We ran r2SCAN+rVV10 on a Sb atom (in C6H18SbSi2Sn; bonded to 2 Si and Sn) of the adsorbed product of the step O-SnCl* + Sb(SiMe3)3 → O-Sn(Sb(SiMe3)2)* + SiMe3Cl (earlier: SnCl2 binds at O-H and loses Cl as HCl) on α-cristobalite SiO2(101) with 4.9 single silanols per nm² (coverage 0.61 per nm²) (remark: the product may have lower forms) and found that its smallest bonded Sb–Si distance is 2.58 Å, its longest Sb–Si bond length is 2.60 Å, its antimony–tin bond length is 2.84 Å and its height along the surface normal, measured from the adsorbate-free slab's topmost heavy atom is 2.2 Å.